crystal	symmetry	case	method	result
FeTaTe2	P21/c	(100) surface	r2SCAN+rVV10	surface energy σ 0.19 J m⁻²
tetragonal Sr2OF2	P4_2/mcm	-	DFT-HSE06	calculated bandgap 2.98 eV
tetragonal GaSn2Sb(001) surface	I-42d	-	r2SCAN+rVV10	surface energy σ 0.68 J m⁻²
Sr2Pb	Pnma	-	DFT-r2SCAN	magnetic moment 0.00 μB/atom
orthorhombic TaW(010) surface	Cmmm	-	r2SCAN+rVV10	vacuum work function 4.97 eV
hexagonal Ba3MgSb2O9	P6_3/mmc	-	DFT-r2SCAN	elastic shear modulus 58 GPa; tensile modulus 147 GPa
tetragonal ordered BeGe0.5Si0.5N2	I-4	-	the study of doping limits (r2SCAN, against HSE06's band edges)	n-type Fermi-level limit below E_C 1.26 eV; Fermi-level limit for hole doping, measured upward from the top of the valence band 1.37 eV
tetragonal Al2SiTe	I-42d	Br_i	the study of a defect (r2SCAN, against HSE06's band edges)	E_f(defect) at E_F = (E_V + E_C)/2 for the most favorable chemical potentials 3.00 eV; ΔE_f of the interstitial (E_F at mid-gap, μ of the pure element) 1.13 eV
tetragonal Pd5InP	P4/mmm	-	DFT-r2SCAN	magnetic moment 0.00 μB/atom
cubic Sc2GeSe4	Fd-3m	As_Se	the study of a defect (r2SCAN+rVV10, against HSE06's band edges)	E_f(defect) at E_F = (E_V + E_C)/2 for the most favorable chemical potentials 0.80 eV
tetragonal Y2Co2In	P4/mbm	-	DFT-r2SCAN	site magnetic moment (max.) 1.52 Bohr magnetons; volume magnetization μ_0M 0.22 T; absolute spin polarisation at the Fermi level 30 %; ferromagnetic stabilization energy relative to the lowest competing magnetic order 5.4 meV per magnetic atom
orthorhombic Mg2MoO4	Pbca	-	r2SCAN+U	E_f -2.53 eV/atom
hexagonal Sc4TlAl	P-6m2	-	DFT-r2SCAN	E_f -0.37 eV/atom
cubic Mg4Ir7As6	Im-3m	-	DFT-r2SCAN	ΔE_CO* (r2SCAN) -1.921 eV
La2Si3O9	P63/m	-	DFT-r2SCAN	E_f -3.35 eV/atom
monoclinic BaBi3(111) surface	C2/m	-	DFT-r2SCAN	surface energy σ 0.34 J m⁻²